Mo2Co3Pt2Ni in I-4m2; PET-OMat-S (machine-learned potential); elastic constant C44 143.9 GPa; Poisson's ratio (Hill average) 0.298; longitudinal speed of sound in a polycrystal 5.351 km/s; transverse speed of sound in a polycrystal 2.872 km/s; elastic Debye temperature 406.4 K
Cd4MnSe4Te in I-4; PET-OMat-S (machine-learned potential); elastic constant C44 20.03 GPa; Poisson's ratio (Hill average) 0.352; longitudinal speed of sound in a polycrystal 3.414 km/s; transverse speed of sound in a polycrystal 1.629 km/s; elastic Debye temperature 175.4 K
InGaSb2 in P3m1; DFT (LDA); elastic constant C44 20.74 GPa; Poisson's ratio (Hill average) 0.283; Vickers hardness (empirical estimate) 3.798 GPa; longitudinal speed of sound in a polycrystal 3.812 km/s; transverse speed of sound in a polycrystal 2.096 km/s; elastic Debye temperature 221.3 K
InGa2Al4N7 in R3m; PET-MAD-S 1.6 (machine-learned potential); elastic constant C44 87.40 GPa; Poisson's ratio (Hill average) 0.260; Vickers hardness (empirical estimate) 16.08 GPa; longitudinal speed of sound in a polycrystal 8.281 km/s; transverse speed of sound in a polycrystal 4.715 km/s; elastic Debye temperature 693.3 K
thallium astatide (TlAt) in Fm-3m; hybrid DFT (HSE06); elastic constant C44 2.88 GPa; Poisson's ratio (Hill average) 0.310; longitudinal speed of sound in a polycrystal 1.704 km/s; transverse speed of sound in a polycrystal 0.895 km/s; elastic Debye temperature 82.65 K
MgScAlHfO6 in R3, on the lattice of MgAlGaHfO6; MACE-MPA-0 (machine-learned potential); elastic constant C44 91.38 GPa; Poisson's ratio (Hill average) 0.299; longitudinal speed of sound in a polycrystal 7.503 km/s; transverse speed of sound in a polycrystal 4.019 km/s; elastic Debye temperature 611.3 K
Co3Ni2 in R-3m; MACE-MPA-0 (machine-learned potential); elastic constant C44 88.33 GPa; Poisson's ratio (Hill average) 0.289; longitudinal speed of sound in a polycrystal 6.156 km/s; transverse speed of sound in a polycrystal 3.355 km/s; elastic Debye temperature 502.2 K
In2Al3AsBi4 in R3m; PET-MAD-S 1.6 (machine-learned potential); elastic constant C44 20.19 GPa; Poisson's ratio (Hill average) 0.279; longitudinal speed of sound in a polycrystal 3.472 km/s; transverse speed of sound in a polycrystal 1.921 km/s; elastic Debye temperature 199.4 K
Ag7Cu in R-3m; MEAM (force field); elastic constant C44 32.57 GPa; Poisson's ratio (Hill average) 0.359; longitudinal speed of sound in a polycrystal 3.938 km/s; transverse speed of sound in a polycrystal 1.845 km/s; elastic Debye temperature 243.7 K
Pb2CdTe3 in I4/mmm; SevenNet-0 (machine-learned potential); elastic constant C44 1.97 GPa; Poisson's ratio (Hill average) 0.334; longitudinal speed of sound in a polycrystal 2.399 km/s; transverse speed of sound in a polycrystal 1.197 km/s; elastic Debye temperature 124.0 K
SnPtNi6 in P4/mmm; MACE-MPA-0 (machine-learned potential); elastic constant C44 109.3 GPa; Poisson's ratio (Hill average) 0.306; longitudinal speed of sound in a polycrystal 5.216 km/s; transverse speed of sound in a polycrystal 2.757 km/s; elastic Debye temperature 394.6 K
Cs3RbBr4 in Im-3m; DFT (PBEsol); elastic constant C44 8.17 GPa; Poisson's ratio (Hill average) 0.251; longitudinal speed of sound in a polycrystal 2.540 km/s; transverse speed of sound in a polycrystal 1.464 km/s; elastic Debye temperature 144.8 K
WCu8 in I4/mmm, on the lattice of WNi8; PET-OMat-S (machine-learned potential); elastic constant C44 110.9 GPa; Poisson's ratio (Hill average) 0.391; longitudinal speed of sound in a polycrystal 5.391 km/s; transverse speed of sound in a polycrystal 2.281 km/s; elastic Debye temperature 342.7 K
MnPb3S2Te2 in R-3m; PET-OMat-S (machine-learned potential); elastic constant C44 29.66 GPa; Poisson's ratio (Hill average) 0.388
Ca3Cu2Hg2P4 in P-3m1; DFT (PBEsol); elastic constant C44 25.81 GPa; Poisson's ratio (Hill average) 0.278; longitudinal speed of sound in a polycrystal 4.481 km/s; transverse speed of sound in a polycrystal 2.487 km/s; elastic Debye temperature 305.3 K
CrNi5 in P4/mmm; MACE-MPA-0 (machine-learned potential); elastic constant C44 130.3 GPa; Poisson's ratio (Hill average) 0.305; longitudinal speed of sound in a polycrystal 6.232 km/s; transverse speed of sound in a polycrystal 3.300 km/s; elastic Debye temperature 494.2 K
Nb2W3TiC6 in P4mm; PET-OMat-S (machine-learned potential); elastic constant C44 135.0 GPa; Poisson's ratio (Hill average) 0.276; longitudinal speed of sound in a polycrystal 6.932 km/s; transverse speed of sound in a polycrystal 3.856 km/s; elastic Debye temperature 578.8 K
ZrFeZn5 in P4/mmm; PET-OMat-S (machine-learned potential); elastic constant C44 53.11 GPa; Poisson's ratio (Hill average) 0.323; longitudinal speed of sound in a polycrystal 4.456 km/s; transverse speed of sound in a polycrystal 2.281 km/s; elastic Debye temperature 299.2 K
Cd3Zn2STe4 in R3m; Stillinger-Weber (force field); elastic constant C44 20.16 GPa; Poisson's ratio (Hill average) 0.312; longitudinal speed of sound in a polycrystal 3.700 km/s; transverse speed of sound in a polycrystal 1.933 km/s; elastic Debye temperature 208.3 K
silicon arsenide (SiAs) in R3m, on the lattice of SiP; DFT (LDA); elastic constant C44 24.67 GPa; Poisson's ratio (Hill average) 0.245
Mn2Co3Si in P6_3/mmc; MACE-MPA-0 (machine-learned potential); elastic constant C44 68.47 GPa; Poisson's ratio (Hill average) 0.278; longitudinal speed of sound in a polycrystal 5.892 km/s; transverse speed of sound in a polycrystal 3.265 km/s; elastic Debye temperature 476.5 K
In4NP3 in P3m1; PET-OMat-S (machine-learned potential); elastic constant C44 26.54 GPa; Poisson's ratio (Hill average) 0.296; Vickers hardness (empirical estimate) 4.647 GPa; longitudinal speed of sound in a polycrystal 4.635 km/s; transverse speed of sound in a polycrystal 2.493 km/s; elastic Debye temperature 288.4 K
ZnSnBi2 in I-42d; PET-OMAD-S (machine-learned potential); elastic constant C44 19.62 GPa; Poisson's ratio (Hill average) 0.338; longitudinal speed of sound in a polycrystal 2.813 km/s; transverse speed of sound in a polycrystal 1.392 km/s; elastic Debye temperature 143.6 K
EuAu3Ga in I4mm; MACE-MPA-0 (machine-learned potential) (remark: doubtful: it relaxed to a cell whose proportions differ from the given one's by over 8%); elastic constant C44 2.94 GPa; Poisson's ratio (Hill average) 0.461; longitudinal speed of sound in a polycrystal 2.486 km/s; transverse speed of sound in a polycrystal 0.672 km/s; elastic Debye temperature 81.11 K